Simulation summary

Within rev-vdW-DF2, an ordered monolayer of the alcohol C8H18O (R-OH → RO* + ½ H2, R = octyl) on bare Ru(0001) (5.29 molecules per nm², 1 per cell) (remark: not checked against measurements) is found to have a reaction energy per molecule relative to the uncoated surface and gas-phase molecules (negative = favorable) of -1.31 eV, a ΔE_rxn per unit area (vs uncoated surface + gas, negative if exothermic) of -6.9 eV/nm² and a Φ_bare of 5.34 eV.
An ordered monolayer of the thiol C6H6S (R-SH → RS* + ½ H2, R = phenyl) on bare Cu(100) (4.51 molecules per nm², 2 per cell) was studied in BEEF-vdW on rev-vdW-DF2 geometries (remark: not checked against measurements; without the metal adatoms that real thiolates bind), where its reaction energy per molecule relative to the uncoated surface and gas-phase molecules (negative = favorable) equals -1.28 eV.
Within r2SCAN+rVV10 on rev-vdW-DF2 geometries, an ordered monolayer of the alcohol C12H26O (R-OH → RO* + ½ H2, R = dodecyl) on bare W(110) substrate (Γ = 3.54 molecules nm⁻², 1/cell) (remark: not checked against measurements) is found to have a reaction energy per molecule relative to the uncoated surface and gas-phase molecules (negative = favorable) of -2.64 eV and a Φ_bare of 5.02 eV.
Within optB88-vdW on rev-vdW-DF2 geometries, an ordered monolayer of the alcohol C4H10O (R-OH → RO* + H*, R = butyl, H* on a surface anion) on bare α-Al2O3(0001) (5.11 molecules per nm², 1 per cell) (remark: not checked against measurements) is found to have a reaction energy per molecule relative to the uncoated surface and gas-phase molecules (negative = favorable) of -2.17 eV.
An ordered monolayer of the amine C10H6F17N (R-NH2 → RNH2*, R = 1H,1H,2H,2H-perfluorodecyl) on clean anatase TiO2(101) surface (Γ = 3.45 molecules nm⁻², 2/cell) was studied in r2SCAN+rVV10 on rev-vdW-DF2 geometries (remark: not checked against measurements), where its reaction energy per molecule relative to the uncoated surface and gas-phase molecules (negative = favorable) equals -2.09 eV.
Within rev-vdW-DF2, an ordered monolayer of the alkyne C10H18 (R-C≡CH → RCC* + ½ H2, R = octyl) on bare Mo(110) substrate (Γ = 4.77 molecules nm⁻², 1/cell) (remark: not checked against measurements) is found to have a reaction energy per molecule relative to the uncoated surface and gas-phase molecules (negative = favorable) of -3.96 eV, a ΔE_rxn per unit area (vs uncoated surface + gas, negative if exothermic) of -18.9 eV/nm² and a Φ_bare of 4.83 eV.
An ordered monolayer of the phosphonic acid C18H39O3P (R-PO(OH)2 → RPO3H* + H*, R = octadecyl, H* on a surface anion) on bare (001)-oriented monoclinic HfO2 surface (Γ = 3.79 molecules nm⁻², 1/cell) was studied in r2SCAN+rVV10 on rev-vdW-DF2 geometries (remark: not checked against measurements), where its reaction energy per molecule relative to the uncoated surface and gas-phase molecules (negative = favorable) equals -5.29 eV.
An ordered monolayer of the alcohol C8H18O (R-OH → RO* + H*, R = octyl, H* on a surface anion) on adsorbate-free Cu2O(111) (Γ = 4.84 molecules nm⁻², 3/cell) was studied in r2SCAN+rVV10 on rev-vdW-DF2 geometries (remark: not checked against measurements; a non-stoichiometric surface may be more stable; not every molecule is bonded to the surface; protons moved, so the layer isn't quite the equation's product; includes a rearrangement of the surface), where its reaction energy per molecule relative to the uncoated surface and gas-phase molecules (negative = favorable) equals -1.73 eV.